{"formula": "(100) surface of TiN, initially bare, where 1.4 N per nm² are each replaced by 3 F", "case": "recoil ejection of Ti from the surface, out-of-plane outward kick to Ti, recoil energy 9.235 eV, surface bonds 4 Ti-N and 1 Ti-F, 2.04 Å below the highest atom, 0.71 nm² cell, T 0 K, one MD run", "xc": "r2SCAN molecular dynamics", "kinetic energy of the Ti along the normal (at 8.86 fs) [eV]": 8.07, "kinetic energy of the Ti along the normal (at 18.52 fs) [eV]": 7.06, "kinetic energy of the Ti along the normal (at 27.3 fs) [eV]": 5.69, "kinetic energy of the Ti along the normal (at 39.45 fs) [eV]": 3.93, "kinetic energy of the Ti along the normal (at 54.19 fs) [eV]": 2.65, "kinetic energy of the Ti along the normal (at 68.17 fs) [eV]": 2.13}